DFT results

Task: estimate the DFT (r2SCAN) result for Pt3Rh6B [P-31m, No. 162].
Answer: formation energy per atom -0.07 eV/atom

Q: What does hybrid DFT (HSE06) give for Li3SbSe4 [P-43m, No. 215]?
A: The mean atomic volume is 25.2 A^3/atom.

Q: What does r2SCAN+rVV10 give for Np2BrCl7 [P1, No. 1]?
A: The mass per unit volume is 5.23 g/cm³, the energy relative to competing phases is 2 meV/atom and the crystal binding energy relative to isolated atoms is 4.16 eV/atom.

Q: What does DFT (PBE) give for CsCrO3Cl [R3m]?
A: The mass per unit volume is 2.39 g/cm³ and the crystal binding energy relative to isolated atoms is 4.38 eV/atom.